- InGaZnO4 (amorphous, quench rate = 3 K/ps), Zn atom (bonded to 4 O at 1.86 to 2.09 Å), no defects, quench #2: r²SCAN with semicore states (remark: such values missed their lab check; a learned potential made the glass) quadrupole coupling C_Q of ⁶⁷Zn -27.1 MHz